## ErCoZn (Imma)
r²SCAN results
remark: doubtful: it relaxed to a cell whose proportions differ from the given one's by over 8%
N(E) within ~0.2 eV of EF: 1.263 states/eV per atom
spin polarization near EF: -56.77 %
maximum spin magnetic moment on a single atom: 2.788 μ_B

## Lu₃GeS₂ (P3̄m1), in the unit cell of Sc₃GeS₂
r²SCAN results
300 K lattice-scattering resistivity in the basal plane: 25.45 μΩ cm
phonon-limited resistivity along the c axis at 300 K: 29.58 μΩ cm
λe-ph: 0.358
electron mean free path λ (300 K): 7.485 nm

## TeS₂ (R3̄m), [112̄0] axis strained by +3.6%, remaining dimensions unchanged
rev-vdW-DF2 results
calculated bandgap: 0.0 eV

## LiTa2NbO8 (Cm)
DD-r2SCANH results
calculated bandgap: 4.8 eV

## MoSn₂ (I4/mcm)
r²SCAN results
cell parameter a: 6.787 Å
length of lattice vector c: 5.412 Å
theoretical density: 8.882 g/cm3
mean nearest-neighbor separation: 2.838 Å
average distance between Sn and its 15 nearest neighbours: 3.289 Å

## LaNi₄Ag (F4̄3m)
PBEsol+DMFT results
largest persistent d-electron local moment in the paramagnet: 0.196 μ_B
largest unscreened (instantaneous) d-shell local moment: 1.018 μ_B
quasiparticle mass enhancement: 1.817

## ZrTiTe4 (P2/m), -1.2% biaxial strain in the (100) plane
LDA+SOC results
calculated bandgap: 0.0 eV

## FrAu₂CuTe₂ (C2/m)
TASK results
harmonic mean of the directional hole effective masses: 0.615 m_0